Calculations on an H atom (neighbours Ga at 1.54 Å (which has 3 O); nearest O at 2.35 and 2.60 Å) at interstitial H (charge -1; as H on metal; nearest metals Ga at 1.5 Å, Ga at 2.5 Å, In at 2.6 Å, In at 3.0 Å and In at 3.1 Å) in amorphous In-Ga-Zn oxide (In:Ga:Zn = 2:2:1) with HSE06 on r²SCAN geometries (remark: such values missed their lab check, which had only other elements; a learned potential made the glass; usually not the lowest form at this charge; includes a lasting rearrangement of the glass) yield a ²H QCC (C_Q) of 0.084 MHz and an EFG tensor asymmetry of 0.06.
With harmonic transition-state theory on RPBE//rev-vdW-DF2, we obtain for the reaction CH2CHCH(CH2)O* → CH2CH(O)CHCH* + H* on Mo(110) a decadic logarithm of the forward rate coefficient in s⁻¹ at 200 °C of 9.7, a decadic logarithm of the forward rate coefficient in s⁻¹ at 300 °C of 10.3, a decadic logarithm of the forward rate coefficient in s⁻¹ at 400 °C of 10.8 and a log₁₀(k_−1/s⁻¹), reverse step, per site with θ = 1 for each reacting adsorbate, T = 300 °C of 4.0.